First-principles data

PET-MAD-S 1.6 (machine-learned potential) gives the tantalum hafnium carbide TaHfC2 [P63mc, #186] (remark: doubtful: it relaxed to a cell whose proportions differ from the given one's by over 8%) a bulk modulus of 189 GPa.

DFT-LDA gives ordered Mo0.5W0.5S2 [P-6m2, #187] (under biaxial strain of +2% in the (0001) plane) a lowest optical phonon at the zone centre (negative if imaginary) of 31.02 cm⁻¹.

PET-OMat-S (machine-learned potential) gives the Ru-Ni-Al compound RuNiAl2 [P4/mmm, #123] (uniaxial ε_[100] = -1.5%, ε_⊥ = 0) a lowest optical phonon at the zone centre (negative if imaginary) of 166.3 cm⁻¹.

DFT (PBEsol) predicts that the lead iron oxide PbFeO3 [Pm-3m, #221] has a magnetic moment of 0.7 μB per atom.